Relaxed structures from a DFT study of Al substituting for Cu at the coincidence interface of Al-terminated θ-CuAl2(001) with Ta-terminated WC-type TaN(0001)

They can include metastable forms and reference structures, such as a clean host or a free molecule. Learned potentials proposed many of the starting structures, and made any amorphous part.

A periodic cell (Al62Cu31N45Ta60), relaxed in r2SCAN with the first 48 atoms held:
198
Lattice="6.0007 6.0007 0 -12.0015 6.0007 0 -0.9272 -0.064 23.9931" pbc="T T T"
Cu -1.676 2.666 0.045
Cu 0.016 4.354 0.049
Al -8.408 5.082 0.227
Al -3.831 6.52 0.214
Al -1 6.489 0.239
Al 1.745 6.916 0.224
Al -7.107 9.763 0.186
Al -3.812 3.678 0.258
Al -6.543 7.135 0.324
Al -4.467 9.224 0.326
Al 0.644 2.031 0.43
Al 2.367 4.183 0.426
Al 4.484 6.301 0.42
Al -0.233 8.9 1.346
N -9.531 5.256 20.32
N -7.523 7.259 20.347
N -5.535 9.249 20.348
N -1.137 2.862 20.418
N -3.934 3.651 20.368
N -6.737 4.447 20.389
N 0.883 4.844 20.41
N -1.928 5.659 20.368
N -12.331 6.046 20.366
N -4.745 6.469 20.356
N 2.879 6.842 20.411
N 0.071 7.654 20.395
N -10.321 8.055 20.365
N -2.721 8.462 20.39
N -8.333 10.058 20.376
Ta -4.314 2.047 21.843
Ta -5.137 4.861 21.806
Ta -7.973 5.676 21.791
Ta -0.339 6.023 21.839
Ta -10.721 6.429 21.774
Ta -3.154 6.846 21.805
Ta -8.712 8.436 21.81
Ta -3.969 9.682 21.793
Ta -6.727 10.421 21.815
Ta -1.525 1.22 21.89
Ta 0.488 3.234 21.888
Ta -2.366 4.076 21.852
Ta 2.478 5.23 21.939
Ta -5.948 7.657 21.87
Ta -1.124 8.832 21.93
Cu -6.841 4.748 23.86
Cu -3.059 8.53 23.858
Cu -11.805 5.641 23.961
Cu -9.945 7.494 23.956
Cu -8.182 8.445 1.937
Cu -5.769 10.875 1.93
Cu -2.846 2.023 1.956
Cu 0.622 5.52 2.01
Cu -5.336 5.347 2.06
Cu -2.566 8.083 2.106
Al -1.372 4.033 2.443
Al -9.662 6.35 2.462
Al -0.554 1.2 2.985
Al 1.526 3.258 3.016
Al -4.562 3.238 3.334
Al -7.682 4.423 3.253
Al -3.267 6.061 3.339
Al -6.381 7.314 3.274
Al -4.453 9.24 3.294
Al -7.672 10.369 3.285
Al 2.51 6.184 3.37
Al -0.494 7.296 3.435
Cu -2.501 2.279 4.316
Cu -8.479 8.172 4.273
Cu -5.512 11.263 4.269
Cu 0.459 5.248 4.418
Cu -5.52 5.3 4.441
Cu -2.504 8.267 4.521
Al -10.468 7.213 5.135
Al -0.422 3.163 5.228
Al -6.553 9.275 5.431
Al -3.437 4.325 5.482
Al 4.4 6.228 5.535
Al -6.454 3.252 5.578
Al 2.517 4.228 5.582
Al 1.431 7.272 5.618
Al -4.572 7.416 5.598
Al -7.592 6.143 5.662
Al -1.544 6.196 5.755
Al -3.548 10.249 5.783
Cu -2.413 2.38 6.708
Cu -5.526 11.513 6.697
Cu -5.358 5.339 6.816
Cu -8.575 8.204 6.756
Cu 0.514 5.085 6.895
Cu -2.405 8.284 6.989
Al 1.015 2.384 7.363
Cu -5.326 9.017 7.488
Al -4.96 2.794 7.887
Al -7.591 10.249 7.854
Al -7.309 4.328 8.004
Al -2.83 4.684 8.038
Al 2.428 6.314 7.984
Al -9.376 6.218 8.097
Al -6.757 7.119 8.242
Al -0.92 0.949 8.37
Al -0.882 6.662 8.389
Al -3.952 7.132 8.476
Cu -0.55 3.743 8.703
Cu 2.116 3.987 8.762
Cu -3.453 9.679 8.895
Cu -2.761 2.412 9.028
Cu -5.5 11.022 9.014
Cu -5.171 4.971 9.148
Al 1.676 2.109 10.736
Al -5.529 9.225 10.749
Al 3.621 4.023 10.79
Al -6.874 4.418 10.818
Al 0.814 4.815 10.801
Al -9.607 5.294 10.822
Al -1.918 5.63 10.812
Al -7.599 7.228 10.793
Al 0.008 7.634 10.838
Al -0.377 0.11 10.943
Al -1.203 2.845 10.901
Al -3.934 3.618 10.855
Al -4.772 6.513 10.928
Al 2.801 6.878 10.86
Al -2.733 8.38 10.865
Ta -1.551 1.248 13.149
Ta -4.356 2.044 13.128
Ta 0.468 3.235 13.12
Ta -2.341 4.054 13.13
Ta -5.14 4.84 13.139
Ta 2.461 5.244 13.11
Ta -7.933 5.644 13.088
Ta -0.333 6.033 13.133
Ta -10.731 6.448 13.117
Ta -3.127 6.835 13.135
Ta -5.944 7.653 13.1
Ta -8.739 8.447 13.105
Ta -1.138 8.835 13.12
Ta -3.939 9.644 13.128
Ta -6.74 10.44 13.111
N -1.148 2.857 14.599
N -3.948 3.652 14.597
N -6.748 4.451 14.584
N 0.862 4.848 14.59
N -9.542 5.256 14.575
N -1.937 5.655 14.602
N -12.345 6.052 14.586
N -4.746 6.456 14.587
N 2.848 6.855 14.598
N -7.542 7.254 14.572
N 0.051 7.65 14.598
N -10.341 8.061 14.585
N -2.741 8.453 14.587
N -5.546 9.258 14.58
N -8.35 10.055 14.579
Ta -1.539 1.25 16.039
Ta -4.339 2.047 16.039
Ta 0.463 3.25 16.034
Ta -2.337 4.048 16.038
Ta -5.138 4.848 16.028
Ta 2.463 5.25 16.034
Ta -7.937 5.65 16.013
Ta -0.335 6.048 16.039
Ta -10.739 6.452 16.018
Ta -3.136 6.849 16.031
Ta -5.937 7.65 16.017
Ta -8.738 8.452 16.018
Ta -1.137 8.849 16.032
Ta -3.937 9.65 16.017
Ta -6.74 10.453 16.02
N -1.137 2.852 17.497
N -3.937 3.65 17.489
N -6.738 4.449 17.479
N 0.865 4.851 17.497
N -9.537 5.253 17.463
N -1.935 5.652 17.49
N -12.343 6.055 17.477
N -4.739 6.454 17.477
N 2.863 6.851 17.498
N -7.537 7.254 17.466
N 0.063 7.652 17.494
N -10.34 8.058 17.476
N -2.733 8.453 17.481
N -5.538 9.254 17.468
N -8.341 10.057 17.479
Ta -4.332 2.046 18.95
Ta -2.331 4.049 18.945
Ta -5.133 4.849 18.93
Ta -7.93 5.649 18.913
Ta -0.328 6.05 18.949
Ta -10.734 6.453 18.912
Ta -3.13 6.852 18.931
Ta -5.932 7.652 18.922
Ta -8.732 8.453 18.922
Ta -3.929 9.65 18.914
Ta -6.734 10.452 18.924
Ta -1.532 1.251 18.957
Ta 0.468 3.251 18.955
Ta 2.469 5.25 18.958
Ta -1.13 8.85 18.953

A periodic cell (Al62Cu31N45Ta60), relaxed in r2SCAN with the first 48 atoms held:
198
Lattice="6.0007 6.0007 0 -12.0015 6.0007 0 -0.9272 -0.064 23.9931" pbc="T T T"
Cu -1.676 2.666 0.045
Cu 0.016 4.354 0.049
Al -8.408 5.082 0.227
Al -3.831 6.52 0.214
Al -1 6.489 0.239
Al 1.745 6.916 0.224
Al -7.107 9.763 0.186
Al -3.812 3.678 0.258
Al -6.543 7.135 0.324
Al -4.467 9.224 0.326
Al 0.644 2.031 0.43
Al 2.367 4.183 0.426
Al 4.484 6.301 0.42
Al -0.233 8.9 1.346
N -9.531 5.256 20.32
N -7.523 7.259 20.347
N -5.535 9.249 20.348
N -1.137 2.862 20.418
N -3.934 3.651 20.368
N -6.737 4.447 20.389
N 0.883 4.844 20.41
N -1.928 5.659 20.368
N -12.331 6.046 20.366
N -4.745 6.469 20.356
N 2.879 6.842 20.411
N 0.071 7.654 20.395
N -10.321 8.055 20.365
N -2.721 8.462 20.39
N -8.333 10.058 20.376
Ta -4.314 2.047 21.843
Ta -5.137 4.861 21.806
Ta -7.973 5.676 21.791
Ta -0.339 6.023 21.839
Ta -10.721 6.429 21.774
Ta -3.154 6.846 21.805
Ta -8.712 8.436 21.81
Ta -3.969 9.682 21.793
Ta -6.727 10.421 21.815
Ta -1.525 1.22 21.89
Ta 0.488 3.234 21.888
Ta -2.366 4.076 21.852
Ta 2.478 5.23 21.939
Ta -5.948 7.657 21.87
Ta -1.124 8.832 21.93
Cu -6.841 4.748 23.86
Cu -3.059 8.53 23.858
Cu -11.805 5.641 23.961
Cu -9.945 7.494 23.956
Cu -8.213 8.457 1.944
Cu -5.778 10.892 1.932
Cu -2.852 2.029 1.961
Cu 0.617 5.516 2.012
Cu -5.343 5.341 2.058
Cu -2.588 8.095 2.098
Al -1.346 4.008 2.45
Al -9.677 6.365 2.524
Al -0.568 1.215 2.987
Al 1.47 3.245 3.046
Al -4.576 3.216 3.346
Al -7.706 4.42 3.263
Al -3.272 6.059 3.315
Al -6.429 7.296 3.271
Al -4.486 9.238 3.284
Al -7.693 10.391 3.276
Al 2.483 6.21 3.394
Al -0.505 7.279 3.422
Cu -2.462 2.326 4.313
Cu -8.567 8.147 4.266
Cu -5.479 11.325 4.255
Cu 0.418 5.204 4.417
Cu -5.535 5.284 4.431
Cu -2.518 8.253 4.503
Al -6.55 9.269 5.386
Al -3.421 4.347 5.452
Al 4.44 6.291 5.53
Al -10.588 7.313 5.459
Al -6.478 3.229 5.588
Al -0.443 3.228 5.637
Al 2.509 4.277 5.552
Al -7.618 6.113 5.627
Al 1.409 7.283 5.636
Al -4.587 7.381 5.574
Al -1.558 6.22 5.749
Al -3.543 10.237 5.736
Cu -2.535 2.365 6.705
Cu -8.529 8.207 6.662
Cu -5.574 11.356 6.661
Cu -5.363 5.28 6.798
Cu 0.519 5.249 6.899
Cu -2.454 8.285 6.982
Cu -5.291 8.989 7.44
Al 1.487 3.151 7.888
Al -7.628 10.253 7.855
Al -5.011 2.727 7.984
Al -7.368 4.336 7.978
Al -2.992 4.67 8.038
Al -9.518 6.219 7.959
Al 2.533 6.228 7.989
Al -0.59 1.217 8.099
Al -6.711 7.067 8.159
Al -0.959 6.659 8.4
Al -3.974 7.163 8.495
Cu -0.709 3.908 8.619
Cu -3.494 9.704 8.916
Cu -2.694 2.354 9.008
Cu -5.537 11.046 8.995
Cu -5.251 5.013 9.149
Cu -8.628 8.289 9.102
Al 1.65 2.052 10.813
Al -3.934 3.611 10.814
Al -6.89 4.41 10.825
Al 0.782 4.82 10.769
Al -9.601 5.294 10.836
Al -1.92 5.634 10.81
Al 2.784 6.856 10.822
Al 0.002 7.642 10.82
Al -5.483 9.266 10.786
Al -8.323 10.06 10.783
Al -0.374 0.13 10.911
Al -1.179 2.86 10.852
Al -4.751 6.51 10.939
Al -7.484 7.189 10.869
Al -2.731 8.381 10.866
Ta -1.544 1.247 13.128
Ta -4.351 2.043 13.11
Ta 0.474 3.238 13.103
Ta -2.335 4.052 13.11
Ta -5.136 4.839 13.137
Ta 2.467 5.24 13.092
Ta -7.93 5.643 13.101
Ta -0.329 6.036 13.128
Ta -10.721 6.444 13.121
Ta -3.124 6.837 13.139
Ta -5.934 7.661 13.111
Ta -8.728 8.451 13.138
Ta -1.132 8.837 13.12
Ta -3.925 9.644 13.142
Ta -6.728 10.445 13.115
N -1.141 2.856 14.586
N -3.943 3.651 14.586
N -6.743 4.451 14.588
N 0.868 4.848 14.579
N -9.537 5.257 14.585
N -1.932 5.654 14.596
N -12.341 6.057 14.584
N -4.741 6.455 14.591
N 2.854 6.851 14.584
N -7.535 7.256 14.583
N 0.057 7.65 14.593
N -10.339 8.062 14.587
N -2.733 8.451 14.594
N -5.54 9.262 14.588
N -8.344 10.061 14.582
Ta -1.536 1.251 16.031
Ta -4.334 2.047 16.031
Ta 0.466 3.251 16.029
Ta -2.333 4.047 16.03
Ta -5.133 4.847 16.027
Ta 2.466 5.251 16.029
Ta -7.932 5.651 16.02
Ta -0.331 6.047 16.034
Ta -10.736 6.454 16.021
Ta -3.131 6.848 16.032
Ta -5.932 7.651 16.023
Ta -8.734 8.454 16.023
Ta -1.131 8.847 16.033
Ta -3.932 9.651 16.023
Ta -6.736 10.455 16.022
N -1.135 2.853 17.492
N -3.934 3.649 17.485
N -6.734 4.449 17.48
N 0.868 4.851 17.493
N -9.535 5.254 17.466
N -1.931 5.651 17.487
N -12.341 6.057 17.476
N -4.735 6.453 17.478
N 2.866 6.852 17.493
N -7.534 7.255 17.47
N 0.067 7.651 17.491
N -10.339 8.06 17.476
N -2.729 8.452 17.482
N -5.536 9.255 17.471
N -8.339 10.059 17.479
Ta -4.33 2.046 18.947
Ta -2.329 4.049 18.942
Ta -5.131 4.848 18.93
Ta -7.928 5.649 18.915
Ta -0.326 6.05 18.947
Ta -10.733 6.454 18.913
Ta -3.128 6.851 18.931
Ta -5.93 7.652 18.924
Ta -8.731 8.454 18.924
Ta -3.927 9.65 18.916
Ta -6.732 10.453 18.925
Ta -1.531 1.252 18.954
Ta 0.469 3.252 18.953
Ta 2.47 5.251 18.956
Ta -1.128 8.849 18.953

A slab (Al62Cu31N45Ta60), relaxed in r2SCAN with the first 48 atoms held:
198
Lattice="6.0007 6.0007 0 -12.0015 6.0007 0 0 0 35.52" pbc="T T F"
N 1.68 2.054 13.746
N -3.934 3.651 13.75
N -9.531 5.256 13.701
N -1.928 5.659 13.749
N 5.672 6.046 13.747
N -4.745 6.469 13.737
N -7.523 7.259 13.728
N -5.535 9.249 13.729
N -1.137 2.862 13.8
N 3.668 4.057 13.757
N -6.737 4.447 13.77
N 0.883 4.844 13.791
N 2.879 6.842 13.792
N 0.071 7.654 13.776
N -2.721 8.462 13.771
Ta -2.366 4.076 15.233
Ta -5.137 4.861 15.187
Ta -7.973 5.676 15.172
Ta -0.339 6.023 15.22
Ta -10.721 6.429 15.155
Ta -3.154 6.846 15.186
Ta 1.687 8.048 15.224
Ta -8.713 8.436 15.191
Ta -3.969 9.682 15.175
Ta -6.727 10.421 15.196
Ta -1.525 1.22 15.271
Ta 0.488 3.234 15.269
Ta 2.478 5.23 15.32
Ta -5.948 7.657 15.251
Ta -1.124 8.832 15.311
Cu -6.841 4.748 17.241
Cu -3.059 8.53 17.239
Cu -9.945 7.494 17.337
Cu -5.804 11.642 17.342
Cu -2.603 2.602 17.419
Cu -0.912 4.29 17.423
Al -4.739 3.614 17.632
Al -9.335 5.018 17.601
Al -1.927 6.425 17.613
Al -4.758 6.456 17.589
Al 0.818 6.852 17.598
Al -8.035 9.699 17.561
Al -7.471 7.071 17.698
Al -5.394 9.16 17.7
Al -0.283 1.967 17.805
Al 1.44 4.119 17.8
Al 3.557 6.237 17.795
Al -1.16 8.836 18.72
Ta -1.534 1.257 6.514
Ta 0.467 3.257 6.513
Ta -2.331 4.054 6.514
Ta -5.13 4.853 6.507
Ta 2.467 5.257 6.514
Ta -7.932 5.655 6.5
Ta -0.331 6.055 6.515
Ta -10.735 6.457 6.503
Ta -3.13 6.854 6.507
Ta -5.932 7.655 6.5
Ta 1.67 8.055 6.515
Ta -8.734 8.458 6.504
Ta -1.129 8.854 6.508
Ta -3.931 9.655 6.5
Ta -6.734 10.458 6.504
N 1.665 2.059 7.98
N -1.133 2.856 7.989
N -3.932 3.654 7.987
N 3.665 4.059 7.981
N -6.732 4.454 7.979
N 0.868 4.856 7.99
N -9.534 5.257 7.973
N -1.931 5.655 7.987
N 5.665 6.059 7.98
N -4.732 6.455 7.978
N 2.868 6.856 7.99
N -7.534 7.257 7.973
N 0.069 7.655 7.988
N -2.731 8.455 7.979
N -5.534 9.258 7.973
Ta -1.528 1.251 9.416
Ta 0.472 3.252 9.416
Ta -2.326 4.05 9.414
Ta -5.126 4.849 9.405
Ta 2.473 5.251 9.417
Ta -7.927 5.65 9.396
Ta -0.326 6.05 9.416
Ta -10.729 6.452 9.399
Ta -3.125 6.85 9.405
Ta -5.927 7.651 9.397
Ta 1.674 8.05 9.416
Ta -8.729 8.453 9.401
Ta -1.125 8.849 9.409
Ta -3.926 9.65 9.396
Ta -6.729 10.452 9.401
N -9.531 5.253 10.846
N 1.668 2.058 10.859
N -1.13 2.853 10.879
N -3.93 3.651 10.87
N 3.667 4.057 10.863
N -6.73 4.449 10.861
N 0.871 4.853 10.88
N -1.928 5.653 10.87
N 5.666 6.056 10.86
N -4.731 6.454 10.858
N 2.871 6.853 10.88
N -7.53 7.255 10.851
N 0.071 7.653 10.875
N -2.726 8.454 10.862
N -5.531 9.254 10.851
Ta -1.528 1.252 12.337
Ta 0.471 3.251 12.337
Ta -2.327 4.05 12.325
Ta -5.129 4.849 12.31
Ta 2.473 5.251 12.34
Ta -7.926 5.649 12.295
Ta -0.324 6.051 12.329
Ta -10.73 6.453 12.293
Ta -3.126 6.853 12.31
Ta -5.928 7.652 12.303
Ta 1.673 8.048 12.33
Ta -8.728 8.453 12.305
Ta -1.126 8.85 12.333
Ta -3.925 9.65 12.295
Ta -6.73 10.452 12.306
Cu -3.775 1.974 19.349
Cu -9.136 8.394 19.315
Cu -6.729 10.839 19.3
Cu -0.326 5.449 19.369
Cu -6.329 5.249 19.454
Cu -3.549 7.995 19.46
Al -2.288 3.949 19.863
Al -10.62 6.296 19.884
Al -1.506 1.15 20.372
Al 0.531 3.177 20.394
Al -5.464 9.149 20.634
Al -2.68 10.322 20.625
Al -5.531 3.125 20.729
Al 3.386 4.3 20.679
Al -4.253 5.952 20.675
Al 1.531 6.126 20.741
Al -7.387 7.194 20.661
Al -1.467 7.207 20.772
Cu -9.508 8.086 21.63
Cu -6.418 11.228 21.623
Cu -3.459 2.194 21.725
Cu -0.546 5.126 21.749
Cu -6.509 5.161 21.832
Cu -3.512 8.155 21.858
Al 0.437 1.265 22.755
Al -7.437 9.153 22.831
Al -1.46 3.149 22.94
Al -4.393 4.234 22.854
Al 1.535 4.177 22.882
Al 3.474 6.149 22.882
Al -8.572 6.061 22.959
Al -2.542 6.115 23.014
Al -5.554 7.217 23.009
Al 0.432 7.176 23.023
Al -1.508 9.098 22.998
Al -4.494 10.152 23.065
Cu -9.462 8.164 24.043
Cu -6.52 11.249 24.039
Cu -3.537 2.231 24.116
Cu -6.391 5.057 24.219
Cu -0.474 5.156 24.246
Cu -3.564 8.158 24.357
Cu -5.966 8.977 24.913
Al -10.5 6.213 25.078
Al -1.461 1.192 25.234
Al 0.568 3.065 25.161
Al 3.61 4.107 25.269
Al 1.652 5.986 25.32
Al -7.559 7.044 25.301
Al -2.541 10.267 25.311
Al -4.233 4.45 25.516
Al -0.135 8.52 25.48
Cu -1.931 3.651 25.573
Al -2.157 6.533 25.608
Al -4.934 7.018 26.202
Cu -3.666 2.076 26.477
Cu -6.419 5.041 26.608
Cu -6.272 11.207 26.555
Cu -9.389 7.947 26.696
Cu -4.365 9.367 26.815
Al -0.418 4.898 27.031
Al -6.915 8.995 27.36
Al 0.209 1.714 27.48
Al 2.034 4.109 27.507
Al -10.093 5.647 27.674
Al 3.817 6.15 27.653
Al -2.98 5.282 27.911
Al -1.168 7.353 28.018
Al -2.094 9.874 28.001
Al -5.133 3.328 28.089
Al -7.722 6.638 28.127
Al 1.301 6.62 28.127
Al -2.051 2.868 28.169
Al -3.744 7.776 28.601
Al -5.456 5.768 28.986

A slab (Al63Cu30N45Ta60), relaxed in r2SCAN with the first 48 atoms held:
198
Lattice="6.0007 6.0007 0 -12.0015 6.0007 0 0 0 35.52" pbc="T T F"
N 1.68 2.054 13.746
N -9.531 5.256 13.701
N -1.928 5.659 13.749
N 5.671 6.046 13.747
N -4.745 6.469 13.737
N -7.523 7.259 13.728
N -5.535 9.249 13.729
N -1.137 2.862 13.8
N -3.934 3.651 13.75
N 3.668 4.057 13.757
N -6.737 4.447 13.77
N 0.883 4.844 13.791
N 2.879 6.842 13.792
N 0.071 7.654 13.776
N -2.721 8.462 13.771
Ta -2.366 4.076 15.233
Ta -5.137 4.861 15.187
Ta -7.973 5.676 15.172
Ta -0.339 6.023 15.22
Ta -10.721 6.429 15.155
Ta -3.154 6.846 15.186
Ta 1.687 8.048 15.224
Ta -8.712 8.436 15.191
Ta -3.969 9.682 15.174
Ta -6.727 10.421 15.196
Ta -1.525 1.22 15.271
Ta 0.488 3.234 15.269
Ta 2.478 5.23 15.32
Ta -5.948 7.657 15.251
Ta -1.124 8.832 15.311
Cu -6.841 4.748 17.242
Cu -3.059 8.53 17.239
Cu -9.945 7.494 17.337
Cu -5.804 11.642 17.342
Cu -2.603 2.602 17.419
Cu -0.912 4.29 17.423
Al -4.739 3.614 17.632
Al -9.335 5.018 17.601
Al -1.927 6.425 17.613
Al -4.758 6.456 17.589
Al 0.818 6.852 17.598
Al -8.035 9.699 17.561
Al -7.471 7.071 17.698
Al -5.394 9.16 17.7
Al -0.283 1.967 17.804
Al 1.44 4.119 17.8
Al 3.557 6.237 17.795
Al -1.16 8.836 18.72
Ta -1.534 1.257 6.513
Ta 0.467 3.257 6.513
Ta -2.331 4.054 6.514
Ta -5.13 4.853 6.507
Ta 2.467 5.257 6.514
Ta -7.932 5.655 6.5
Ta -0.331 6.055 6.515
Ta -10.735 6.458 6.503
Ta -3.13 6.854 6.507
Ta -5.932 7.655 6.5
Ta 1.669 8.055 6.515
Ta -8.734 8.458 6.504
Ta -1.129 8.854 6.508
Ta -3.931 9.655 6.5
Ta -6.734 10.458 6.504
N 1.665 2.059 7.98
N -1.133 2.856 7.989
N -3.932 3.654 7.987
N 3.665 4.059 7.981
N -6.732 4.454 7.979
N 0.868 4.856 7.99
N -9.534 5.257 7.973
N -1.931 5.655 7.987
N 5.665 6.059 7.98
N -4.732 6.455 7.978
N 2.867 6.856 7.99
N -7.534 7.258 7.973
N 0.069 7.655 7.988
N -2.731 8.455 7.979
N -5.534 9.258 7.973
Ta -1.528 1.251 9.416
Ta 0.472 3.252 9.415
Ta -2.326 4.05 9.414
Ta -5.126 4.849 9.405
Ta 2.473 5.251 9.417
Ta -7.927 5.65 9.396
Ta -0.326 6.05 9.416
Ta -10.729 6.452 9.398
Ta -3.126 6.85 9.405
Ta -5.927 7.65 9.397
Ta 1.674 8.05 9.416
Ta -8.729 8.452 9.401
Ta -1.125 8.849 9.409
Ta -3.927 9.65 9.396
Ta -6.729 10.452 9.401
N -9.531 5.253 10.846
N 1.668 2.058 10.859
N -1.131 2.853 10.879
N -3.93 3.651 10.87
N 3.667 4.057 10.863
N -6.73 4.449 10.861
N 0.871 4.853 10.88
N -1.928 5.653 10.87
N 5.666 6.056 10.86
N -4.731 6.454 10.858
N 2.871 6.853 10.88
N -7.53 7.255 10.851
N 0.07 7.653 10.875
N -2.726 8.454 10.861
N -5.532 9.254 10.851
Ta -1.529 1.252 12.337
Ta 0.471 3.252 12.336
Ta -2.327 4.05 12.325
Ta -5.129 4.849 12.31
Ta 2.473 5.251 12.34
Ta -7.926 5.649 12.295
Ta -0.324 6.051 12.329
Ta -10.731 6.453 12.293
Ta -3.126 6.853 12.311
Ta -5.928 7.652 12.303
Ta 1.673 8.048 12.329
Ta -8.728 8.453 12.305
Ta -1.126 8.851 12.333
Ta -3.925 9.65 12.295
Ta -6.73 10.452 12.306
Cu -3.778 1.955 19.345
Cu -9.146 8.397 19.331
Cu -6.719 10.841 19.311
Cu -0.3 5.455 19.362
Cu -3.559 7.967 19.449
Cu -6.317 5.242 19.452
Al -2.26 3.931 19.834
Al -10.604 6.292 19.887
Al -1.476 1.14 20.362
Al 0.561 3.175 20.398
Al -5.471 9.138 20.641
Al -2.675 10.307 20.615
Al -5.511 3.138 20.731
Al 3.45 4.256 20.734
Al -4.247 5.911 20.698
Al 1.573 6.099 20.75
Al -7.391 7.183 20.659
Al -1.465 7.213 20.772
Cu -3.43 2.196 21.696
Cu -0.51 5.137 21.733
Cu -9.476 8.073 21.668
Cu -6.373 11.239 21.65
Cu -6.492 5.156 21.828
Cu -3.509 8.156 21.838
Al 0.509 1.251 22.843
Al -1.403 3.122 22.85
Al 1.576 4.165 22.879
Al 3.535 6.133 22.887
Al -7.38 9.156 22.92
Al -4.425 4.175 22.986
Al -8.542 6.049 22.994
Al -2.542 6.071 22.987
Al -5.541 7.216 23.005
Al 0.429 7.227 23.016
Al -1.523 9.121 23.019
Al -4.469 10.142 23.071
Cu -3.458 2.134 24.07
Cu -9.446 8.139 24.093
Cu -6.462 11.305 24.087
Cu -6.493 5.1 24.239
Cu -0.441 5.152 24.214
Cu -3.597 8.131 24.363
Al -4.271 5.841 25.109
Cu -5.877 9.175 25.081
Al -1.354 1.311 25.218
Al 0.597 3.133 25.18
Al 3.582 4.195 25.223
Al -10.289 6.026 25.165
Al -1.491 7.183 25.219
Al -2.393 4.035 25.336
Al 1.662 6.092 25.306
Al -7.431 7.189 25.307
Al -5.502 3.082 25.405
Al -2.301 9.946 25.561
Cu -3.469 2.106 26.495
Cu -6.207 11.472 26.621
Cu -6.273 5.255 26.69
Cu -9.354 8.089 26.662
Al -5.149 7.576 26.831
Al -0.462 5.179 26.863
Cu -4.33 9.836 27.065
Al 0.126 1.963 27.509
Al 1.975 4.247 27.48
Al -3.013 5.828 27.512
Al -7.111 9.409 27.48
Al 3.784 6.235 27.611
Al -1.108 7.821 27.763
Al -10.096 6.065 27.924
Al -2.057 3.34 28.045
Al -4.837 3.579 28.055
Al 1.263 6.773 28.111
Al -7.589 6.935 28.154
Al -8.072 4.282 28.297
Al -3.554 8.129 28.897
Al -5.327 5.962 29.154
